First-principles data

PBEsol+DMFT gives PtMn3S8 (#166) a largest paramagnetic-state d-shell local moment at long times of 3.230 Bohr magnetons and a maximum short-time (τ = 0) d-shell moment of 3.455 Bohr magnetons.